C adatom on W(211) by DFT-PBEsol => shortest distance to an W atom at the transition state of the lowest-barrier hop 1.93 Å, transition-state height above the clean surface's topmost atom, for the lowest-barrier hop 1.36 Å, net Bader charge at the saddle point of the lowest-energy hopping path -1.01 e, magnitude of the Hirshfeld atomic spin population N↑ − N↓ of the adatom at the easiest hop's saddle point 0.00 μB